DFT results

[SevenNet-0 (machine-learned potential)] PbAuF5 (No. 2) (remark: doubtful: it relaxed to a cell whose proportions differ from the given one's by over 8%; without LO-TO splitting): highest optical phonon frequency at Γ = 488 cm⁻¹
[r²SCAN+D3(BJ)] PdNb2S6 (No. 12), +2% uniaxial strain along [010]: average volume per atom = 19.5 Å^3/atom
[r2SCAN] WTa5Al2 (No. 115): DOS within ~0.2 eV of EF = 1.253 states/eV per atom
[SCAN] NiAuAgIn (No. 119), at 6 GPa: DOS within ~0.4 eV of EF = 0.409 states/eV per atom
[r2SCAN] Y2Pt2In (P4/mbm), -1.5% biaxial strain in the (001) plane: average volume per atom = 21.7 Å^3/atom
[mBJ] C5FeO5 (No. 15), at 8 GPa: conduction-band effective mass = 3.11 m_0
[PET-OMat-S (machine-learned potential)] Ti2Ru2In (No. 127): C44 = 22.73 GPa, Poisson's ratio from the Hill-averaged bulk and shear moduli = 0.395, polycrystalline longitudinal sound velocity = 4.806 km/s, transverse sound velocity vt of the polycrystalline aggregate = 2.001 km/s, θD^el = 264.3 K
[SevenNet-l3i5 (machine-learned potential)] K3AlF6 (Fm-3m), +2% biaxial strain in the (001) plane, other dimensions held: strain energy = 3.795 meV per atom, avg. in-plane stress (+ = tension) = 1.734 GPa
[HISS] MgCrSi4O10 (No. 130): average volume per atom = 12.0 Å^3/atom
[PBEsol] LaCdIn2Al4 (P4/mmm), +1.5% uniaxial strain along [110]: average volume per atom = 22.8 Å^3/atom
[SCAN0] SiBr4 (No. 15), at 8 GPa: calculated bandgap energy = 6.19 eV
[MACE-MPA-0 (machine-learned potential)] IrAsO4 (No. 15): lowest zone-center optical phonon frequency (negative if imaginary) = 28.08 cm⁻¹
[HSE06+D3] CGa4Cl6O (No. 160): calculated density = 2.704 g/cm^3, nearest-neighbor distance averaged over all atoms = 1.988 angstrom, cell parameter a = 12.42 angstrom, unit cell dimension c = 7.165 angstrom, average Ga-site bond length (first coordination sphere) = 2.248 angstrom
[PET-MAD-S 1.6 (machine-learned potential)] RaSr2RhO5 (No. 71): average volume per atom = 15.4 Å^3/atom
[r2SCAN] Cs4Ag2AsSb (No. 38): calculated bandgap energy = 1.35 eV
[TASK] Co4Al3Ge (No. 47): DOS within ~0.2 eV of EF = 0.374 states/eV per atom, spin polarization near the Fermi level = 59.27 %, largest local spin magnetic moment μ_spin = 0.519 μB
[HISS] PtIr2Ge4 (R-3m): DOS within ~0.2 eV of EF = 0.279 states/eV per atom
[r²SCAN+rVV10] WCu7 (No. 225): heat of formation = 0.36 eV atom⁻¹
[PBEsol] MgZnSiAl2 (No. 107), +3% uniaxial strain along [110]: average volume per atom = 17.8 Å^3/atom
[PET-OMat-S+D3(BJ) (machine-learned potential)] HgCoC4N4Se4 (No. 82), +1.6% biaxial strain in the (001) plane, other dimensions held (remark: doubtful: it relaxed to a cell whose proportions differ from the given one's by over 8%): strain energy = 1.278 meV per atom, avg. in-plane stress (+ = tension) = 0.559 GPa
[HSE06] Na2ScTiS4 (No. 10): largest local spin magnetic moment μ_spin = 0.868 μB
[rev-vdW-DF2] hexagonal HgO, +1.5% biaxial strain in the (10-10) plane: calculated lowest direct bandgap = 1.244 eV
[BEEF-vdW] Cd3Zn4Te7 (No. 8) (remark: doubtful: it includes the strain energy of another functional's geometry): heat of formation = -0.45 eV atom⁻¹
[PET-OMat-S (machine-learned potential)] Fe3Co4Si (No. 123): Voigt–Reuss–Hill shear modulus = 79.97 GPa, VRH-averaged elastic modulus E = 205.2 GPa, C11 = 295.9 GPa, C12 = 35.14 GPa, C13 = 137.3 GPa, C33 = 210.7 GPa
[HSE06] CaGeO3 wollastonite (No. 2), +0.8% biaxial strain in the (001) plane: calculated lowest direct bandgap = 5.447 eV
[HSE06] Ru3CuAl2 (P3m1): DOS within ~0.2 eV of EF = 0.654 states/eV per atom, Voigt–Reuss–Hill shear modulus = 80.48 GPa, VRH-averaged elastic modulus E = 213.8 GPa, C11 = 346.3 GPa, C12 = 172.7 GPa, C13 = 107.8 GPa
[HSE12s] In2Ga2PSb3 (No. 156): average volume per atom = 29.6 Å^3/atom
[PBEsol+DMFT] Ca3MnN3 (Cmcm) (remark: not the ground state): highest long-lived on-site d-electron moment in the paramagnetic (PM) phase = 1.994 μB, maximum instantaneous local moment of a d shell = 2.446 μB
[r2SCAN] NaBaVF6 (No. 149), +0.5% biaxial strain in the (0001) plane: largest local spin magnetic moment μ_spin = 1.858 μB, strain energy = 0.085 meV per atom, avg. in-plane stress (+ = tension) = 0.319 GPa
[r²SCAN+rVV10] Se2S (No. 1), -3.6% biaxial strain in the (001) plane: calculated bandgap energy = 1.26 eV
[PET-OMAD-S (machine-learned potential)] Mg2Zn4Se5Te (No. 8), -1% biaxial strain in the (100) plane: average volume per atom = 24.2 Å^3/atom
[HSE06] Zn2SbTi3O8 (No. 166): average volume per atom = 11.5 Å^3/atom